First-principles data

| Formula | Space group | System | Theory | Result |
|---|---|---|---|---|
| LiGaO2 | I41/amd | on the lattice of LiInO2 | PBE | mean distance to the nearest neighbour 2.048 Å; mean distance from the Ga site to its 6 nearest neighbours 2.141 Å |
| CdZn2HgSe2Te2 | Cmm2 | +6.75% shear strain between [010] and [100] | r2SCAN | mean distance to the nearest neighbour 2.585 Å; shortest distance from Cd to its first shell of neighbours 2.658 Å; longest distance from Cd to its first shell of neighbours 2.811 Å |